Calculated properties

Within DD-PBE0, the self-trapped-hole peroxide state (q = +2) in amorphous InGaZnO4 (on atoms within a few Å of an O site at the top of the valence band, originally bonded to Ga at 1.87 Å, Zn at 1.94 Å, Zn at 2.07 Å, Fermi level at the conduction band minimum, against the perfect film) (remark: a learned potential made the glass; not checked against measurements, and a related check on crystals missed; one site in one model) is found to have an E_form, charge state +2 of 3.86 eV.
Within HSE06 (partly with r²SCAN force constants) + T-matrix and Boltzmann transport, interstitial P in alpha-Al2O3 [R-3c] (charge +3, no free-carrier scattering, 1e20 defects/cm³, averaged over directions) (remark: the same calculation in r2SCAN missed its lab check on dopants that give free carriers; the defect's scattering is probably a little low) is found to have a κL (300 K, massless defect, IFC perturbation only) of 26.4 W/mK.
the gas-phase reaction Te(SiMe3)2 → Te(SiMe3) + SiMe3 was studied in CCSD(T)//PBE0-D3(BJ) (remark: spin-orbit coupling is treated only roughly), where its bond dissociation enthalpy (BDE) at 298 K equals 291.4 kJ mol⁻¹.
the aqueous oxidation of the Ge-Si bond of GeF3-SiH3 (a cluster model of SiGe) by HO2⁻ (3 further explicit waters, etchant at 1 mol/L, multistep oxidation) was studied in ωB97M-V/SMD//B3LYP-D4 (remark: this method missed its lab check; the change with temperature is unreliable; ωB97M-V's barriers for Ge and SiGe are far above those from measured etch rates), where its Gibbs free energy of activation ΔG‡ at 80 °C for the greatest climb from the reactants or any previously reached minimum equals 78.5 kJ mol⁻¹ and its decadic logarithm of the Eyring–Polanyi rate per bond in s⁻¹ at 80 °C with etchant at 1 mol dm⁻³ equals 1.3.
Within HSE06, the H_i–O_i complex in monoclinic gallium oxide (in its lowest form at each charge) (remark: the pair may not be bound; not checked against measurements) is found to have a trap level Et − Ev (2+/+) of 0.89 eV, a dε(+2/+1)/dP, referenced to the VBM of -9 meV/GPa and a d(EC − ET)/dp, +2/+1 level of 55 meV/GPa.
Within HISS, O vacancy near the amorphous HfO2/amorphous InGa3Zn2O8 interface (5.8 Å into the amorphous HfO2 from interface 1, at a site bonded to 4 Hf, Fermi level at the VBM of amorphous InGa3Zn2O8, against O2 molecules) (remark: one site in one model; not converged with the cell's size; a lower structure may be missing; not checked against measurements) is found to have an E_form(q = +2) of -4.14 eV.
Si-O scission by HO2⁻(aq) (no O-O scission in the anion, SiO2 modeled as the cluster Si(OSiH3)2F-OSiH3) (3 further explicit waters, etchant at 1 mol/L, associative path) was studied in PBE0-D3(BJ)/SMD//B3LYP-D4 (remark: this method missed its lab check; the change with temperature is unreliable), where its decadic logarithm of the Eyring–Polanyi rate per bond in s⁻¹ at 80 °C with etchant at 1 mol dm⁻³ equals 3.2.
an isolated neutral Na–Ti atom pair (lowest electronic state found, relative to the separate atoms) was studied in scalar-relativistic PBE0 (remark: not checked against measurements), where its energy relative to the separated atoms at R = 0.9 Å equals 86.01 eV, its energy relative to the separated atoms at R = 1 Å equals 58.84 eV, its energy relative to the separated atoms at R = 1.1 Å equals 39.32 eV, its energy relative to the separated atoms at R = 1.2 Å equals 26.10 eV, its energy relative to the separated atoms at R = 1.3 Å equals 17.18 eV and its energy relative to the separated atoms at R = 1.4 Å equals 11.35 eV.
Within LDA, polar orthorhombic (Pca21) HfO2 with Ti on 3.12% of the cation sites (stress-free, one quasi-random Hf31TiO64 cell) (remark: not checked against measurements) is found to have a BH of 235 GPa and a shear modulus G (VRH) of 120 GPa.
B_i in ZB gallium arsenide (charge +1, no free-carrier scattering, 1e20 defects/cm³) was studied in r²SCAN + T-matrix and Boltzmann transport (remark: this method missed its lab check on dopants that give free carriers; the defect's scattering is probably a little low), where its lattice thermal conductivity (LTC) at T = 200 K equals 29.7 W/mK, its lattice thermal conductivity (LTC) at T = 400 K equals 17.4 W/mK and its lattice thermal conductivity (LTC) at T = 600 K equals 12.4 W/mK.
An O atom (neighbours Zn at 1.96 Å (which has 4 O), In at 2.02 Å (5 O), In at 2.14 Å (6 O)) in amorphous In-Zn-O with In:Zn = 1:1 (defect-free, quenched sample 1, 1 eV broadening, energy scale calibrated to ZnO's measured peak) was studied in r²SCAN with a full core hole (remark: not checked against measurements; a learned potential made the glass), where its oxygen K-edge photoabsorption cross section at peak 1 of 2 equals 1.00 Mb and its σ_peak (O K-edge, 2nd of 2 peaks) equals 0.82 Mb.
Within RPBE//rev-vdW-DF2, SiHOCH3(ads) on TaSi2(10-12) with Si termination (remark: the same calculation in rev-vdW-DF2 missed its lab check; the surface itself rearranges) is found to have a ΔEf [CH4(g)/H2O(g)/SiH4(g)/H2(g) reference] of 0.39 eV.